Computed values

According to r2SCAN, Li2BaTe2 (space group Pnma, No. 62) has a net magnetization of 0.00 Bohr magnetons per atom.
At the HSE06 level, Sr7Zr(BO3)6 (space group R-3, No. 148) shows a calculated band gap of 5.86 eV.
At the r2SCAN+U with 0 eV on V level, the Mg4VO5 (001) surface (space group I4/m, No. 87) (on: anion, u: V 0) shows a H adsorption energy at an anion site of 1.66 eV.
At the G0W0 with the Wannier-Mott model (from r2SCAN) level, CaPr2Te4 (space group I-42d, No. 122) (remark: with the binding by the Wannier-Mott model; 4f levels left out) shows a calculated optical band gap (G0W0-BSE) of 2.11 eV and a lowest direct excitonic transition energy from G₀W₀ and the Bethe–Salpeter equation of 2.14 eV.
According to r2SCAN, LiSrN (space group Pnma, No. 62) has a volume of 16.5 Å³/atom.
At the r2SCAN level, ThCr2Si2-type YIr2Si2 shows a net magnetization of 0.00 Bohr magnetons per atom.
At the r2SCAN level, Ti3PdO (space group I4/mcm, No. 140) shows a ΔHf of -1.41 eV per atom.
According to r2SCAN, Fe2VSe4 (space group C2/m, No. 12) has a volume of 20.5 Å³/atom.
According to r2SCAN, Tb2Mo2C3 (space group C2/m, No. 12) (remark: 4f moments left out) has a net magnetization of 0.00 Bohr magnetons per atom.
At the RPBE level, the Ti5FeSb2 (100) surface (space group I4/mcm, No. 140) shows a hydrogen adsorption energy calculated with the RPBE functional of -0.86 eV.
According to HSE06, Mg2Te3O8 (space group C2/c, No. 15) has a calculated minimum direct band gap of 4.86 eV.
According to r2SCAN, CsAg (space group R-3m, No. 166) has a calculated density of 3.76 g/cm³, a formation energy with respect to competing phases of 31 meV/atom, a cohesion energy of 1.75 eV per atom and a DOS(EF) of 0.27 per eV per atom.
According to r2SCAN+rVV10, Ca2Au2Bi (space group P4/mbm, No. 127) has a rigidity modulus of 23 GPa and a Young's modulus E of 60 GPa.
According to r2SCAN+rVV10, BiInS (space group C2/m) has a volume of 30.0 Å³/atom.
At the r2SCAN level, the LaMgNi2Sn2 (01-12) surface (space group P-3m1, No. 164) (remark: on (01−12), nearest to La and Ni) shows a kinetic barrier to dissociation of surface-bound NH3 with the r2SCAN meta-GGA of 0.57 eV and a DFT-r2SCAN transition-state energy for bond cleavage in NH3 of -0.37 eV.
At the r2SCAN level, Gd11ScAl20O48 (space group F222, No. 22) (remark: the magnetic order is undecided) shows a net magnetization of 0.09 Bohr magnetons per atom.